Simulation summary

In experiments on Sb2Te3 (R-3m), the band gap is 0.3 eV (rhombohedral). At the HSE level, rhombohedral Sb2Te3 (R-3m) (remark: without spin-orbit coupling) shows a computed band gap Eg of 0.48 eV. According to r²SCAN, Tc2Si (Pnma) (remark: the magnetic order is undecided) has a maximum local magnetic moment of 0.38 μ_B, a net magnetization of 0.00 T, a magnitude of the spin polarisation of the Fermi-level density of states of 0.00 % and an energy of the lowest non-ferromagnetic order relative to the ferromagnetic state of -2 meV per magnetic atom. At the r²SCAN level, SbO2(OH) (P21/c) shows a total magnetic moment per atom of 0.00 μB per atom. At the r²SCAN level, Pu2Cu17 (R-3m) shows a width of the energy window where the principal components of Re ε differ in sign of 0.00 eV, a CIELAB chroma of 4, a L* of 81.8, a colour coordinate a* of 4, a b* of 1 and a smallest eigenvalue of the plasma frequency tensor of 2.94 eV. At the Eliashberg theory (on r2SCAN's linear response, with PBEsol's spin-orbit correction) level, α-Ta5Si3 shows a Sommerfeld coefficient γ (r2SCAN, SOC-corrected where applicable) of 8.10 mJ/(mol K²), an anisotropic Eliashberg Tc (r2SCAN, with any spin-orbit correction) of 0.0 K, an electron-phonon coupling parameter λel-ph of 0.34, a superconducting critical temperature Tc from the isotropic Eliashberg equations of 0.0 K, a λ × mean-squared phonon energy from r2SCAN (SOC correction included, if any) of 151 meV² and a logarithmic average phonon frequency ω_log in r2SCAN, including any spin-orbit correction of 16.8 meV. According to r2SCAN+U, Bi2NiO6 (P42/mnm) has a ρ_calc of 8.38 g cm⁻³ and a ΔE vs. competing phases of 13 meV atom⁻¹. According to r²SCAN, PdPtSi2 (P21/m) has a ρph(300 K) along the best-conducting direction (r2SCAN) of 16.53 μΩ·cm, a ratio of the largest to the smallest principal resistivity calculated with r2SCAN of 1.38, a phonon-limited resistivity at 77 K from the Ziman formula (r2SCAN) of 3.06 μΩ·cm, a temperature coefficient of the phonon-limited resistivity at 300 K in r2SCAN of 0.365 % per K, a Drude relaxation time at 300 K (r2SCAN) of 10.7 fs and an unscreened plasma frequency ωp from the r²SCAN functional of 4.99 eV. At the linear response in r2SCAN level, LiSc2O3 (Cmmm) shows an electron-phonon coupling parameter λel-ph of 0.465. At the HSE level, K3GaO3 (C2/m) shows a formation energy of -1.62 eV atom⁻¹. According to r²SCAN, Cu2ZrGa (Fm-3m) has a ρ_calc of 8.10 g cm⁻³, a ΔE vs. competing phases of 61 meV atom⁻¹, a crystal binding energy relative to isolated atoms of 4.41 eV atom⁻¹ and a total density of states (TDOS) at EF of 0.28 per eV per atom. At the r²SCAN level, Tb2MnC4 (Ibam) shows a width of the energy window where the principal components of Re ε differ in sign of 0.00 eV, a CIELAB chroma of 1, a L* of 70, a colour coordinate a* of -1, a b* of 1 and a smallest eigenvalue of the plasma frequency tensor of 1.38 eV. According to r²SCAN, the (170) facet of CaPdSn2 (Cmcm) has a workfunction of 3.40 eV. At the r2SCAN+rVV10 level, Cs3AlO3 (P21/c) shows a r2SCAN-BTE κl ∥ a at 300 K of 0.65 W/m-K, a lattice thermal cond. κ_latt ∥ b (T = 300 K, r2SCAN, Boltzmann eq.) of 0.51 W/m-K, a c-axis lattice thermal conductivity at 300 K from the Boltzmann transport equation with r2SCAN of 0.66 W/m-K, a κ-weighted median phonon MFP (r2SCAN, BTE, 300 K) of 5.4 nm, a Tr(κL)/3 of the isotopically pure material at 300 K (BTE, r2SCAN functional) of 0.59 W/m-K and a 4-phonon to total scattering rate ratio for heat-carrying modes (phonon BTE, r2SCAN, 300 K) of 17.4 %. At the MPB, on r2SCAN with the gap of G0W0 from r2SCAN level, CaNb2O4 (Pbcm) (gap: G0W0) shows a shortest wavelength with anomalous dispersion in a waveguide of 774 nm. At the HSE level, MgFeCrO4 (P4122) (temperature: 300) shows a proportion of heat-carrying phonon scattering due to 4-phonon interactions at 300 K (Peierls-Boltzmann equation, HSE06 hybrid functional) of 2.1 % and a HSE06 BTE mean free path Λ50 at 50% thermal conductivity accumulation at 300 K of 154.9 nm. At the r²SCAN level, YSc3O6 (Ia-3) shows a bulk modulus B0 of 175 GPa. At the r²SCAN level, V4C3 (Cmmm) shows a V/N of 9.9 A^3/atom. According to r2SCAN, with independent particles, Fe3Co4Si (R-3m) has a k_film(193 nm) of 1.66 and a film refractive index at 193 nm of 1.74. At the G0W0 with the Wannier-Mott model (from r2SCAN) level, BaZrTe3 (Pnma) (remark: with the binding by the Wannier-Mott model) shows a computed Eg^opt (G0W0+BSE) of 0.15 eV and a lowest direct exciton energy (G0W0+BSE) of 0.15 eV. At the r²SCAN level, Cd4GeSe6 (Cc) shows a total magnetic moment per atom of 0.00 μB per atom. According to r²SCAN, Sc2SeO6 (P212121) has a r2SCAN-BTE κl ∥ a at 300 K of 4.49 W/m-K, a lattice thermal cond. κ_latt ∥ b (T = 300 K, r2SCAN, Boltzmann eq.) of 3.57 W/m-K, a c-axis lattice thermal conductivity at 300 K from the Boltzmann transport equation with r2SCAN of 3.93 W/m-K, a κ-weighted median phonon MFP (r2SCAN, BTE, 300 K) of 24.0 nm, a Tr(κL)/3 of the isotopically pure material at 300 K (BTE, r2SCAN functional) of 4.01 W/m-K and a 4-phonon to total scattering rate ratio for heat-carrying modes (phonon BTE, r2SCAN, 300 K) of 4.0 %. According to GGA-PBEsol, Ho5NiPb3 (P63/mcm) has a V/N of 25.5 A^3/atom. At the r²SCAN level, Nb3AsTe3 (P63/m) shows a total magnetic moment per atom of 0.00 μB per atom. At the r2SCAN+rVV10 level, the (001) facet of ordered Mg0.25Cd0.75Se (I-42m) shows a specific surface energy of 0.60 J m⁻².